DFT results

crystal & system & functional & remark & length of the shortest germanium–chlorine bond [Å] & maximum Ge–Cl bond length [Å] & germanium–silicon bond distance to the surface [Å] & perpendicular height above the outermost heavy atom of the adsorbate-free substrate [Å] \\
\hline
hydrogen-passivated Si(100)-2×1 surface with a single H on every dimer atom & Ge atom (in Cl3Ge; bonded to 3 Cl, and to Si of the surface) of reacted GeCl4 (split into Cl3Ge (on Si) and Cl (on Si)), at a coverage of 0.85/nm² & r2SCAN+rVV10 & other products may be lower & 2.15 & 2.17 & 2.41 & 2.4 \\